Simulation summary

| Crystal | Symmetry | Case | Method | Result |
|---|---|---|---|---|
| cubic perovskite strontium titanium oxide | - | rhodium substitutional on strontium | hybrid DFT (HSE06) | nearest-neighbour distance d_NN of Rh (neighbour: O), charge +3 1.90 Å; Rh displacement from the ideal lattice site, charge state +3 0.97 Å; nearest-neighbour distance d_NN of Rh (neighbour: O), charge +2 1.89 Å; Rh displacement from the ideal lattice site, charge state +2 1.06 Å; nearest-neighbour distance d_NN of Rh (neighbour: O), charge +1 1.90 Å; Rh displacement from the ideal lattice site, charge state +1 1.04 Å |
| ferroelectric LiTaO3 | R3c | Rh on Li's site | DD-RSH-CAM | nearest-neighbour distance d_NN of Rh (neighbour: O), charge 0 2.27 Å; Rh displacement from the ideal lattice site, charge state 0 0.21 Å; nearest-neighbour distance d_NN of Rh (neighbour: O), charge -2 2.01 Å; Rh displacement from the ideal lattice site, charge state -2 0.89 Å |